crystal	symmetry	system	theory	energy of formation [eV per atom]
Cs2SeS	P21/c	-	DFT-r2SCAN	-1.11
MgZn7Ta8O28	C2, No. 5	-	r2SCANh	-2.59
Ca4Rh7Sb6	Im-3m, No. 229	-	DFT-r2SCAN	-0.83
Y16Bi15WO48	R3, No. 146	-	DFT-r2SCAN	-2.52
Ca8Mn8AlSi7O32	P1, No. 1	-	DFT-HSE06	-2.79
NaC2N3	P21/c	-	DFT-r2SCAN	-0.21
Ba8Sr8Ti15SiO48	I4mm, No. 107	-	r2SCANh	-3.42
Y3Fe5Al19	Cmcm, No. 63	-	DFT-r2SCAN	-0.28
SbTeSe4	P2/m	-	r2SCAN+D4	-0.08
Sr3Zn	P4/mmm, No. 123	non-spin-polarized	r2SCAN+rVV10	-0.08
Li2GeF6	P42/mnm	-	r2SCAN+rVV10	-3.01
Ti3Zn2In2	Cmmm, No. 65	-	DFT-r2SCAN	-0.26